First-principles data

Calculations on C on S's site beside C on S's site in the same plane in free-standing monolayer 2H-MoS2 with dielectric-dependent range-separated hybrid r2SCAN yield a most stable charge with Fermi level in mid gap of 0.00 e, a highest stable charge of 1 e and a lowest stable charge of -1 e.
With HSE06, we obtain for Ta on W's site beside an adatom of H in free-standing monolayer 2H-WSe2 (remark: a charge is only barely stable) a most stable charge with Fermi level in mid gap of 0.00 e, a highest stable charge of 0.00 e and a lowest stable charge of -1 e.
Calculations on B on Sn's site in free-standing monolayer 1T-SnS2 with dielectric-dependent range-separated hybrid r2SCAN (remark: a further charge may be stable) yield a most stable charge with Fermi level in mid gap of 1 e, a highest stable charge of 2 e and a lowest stable charge of -1 e.
Calculations on Cl_S adjacent to V_S in the same S plane, free-standing 2H-WS2 single layer with HSE06 yield a most stable charge with Fermi level in mid gap of 0.00 e, a highest stable charge of 1 e and a lowest stable charge of -1 e.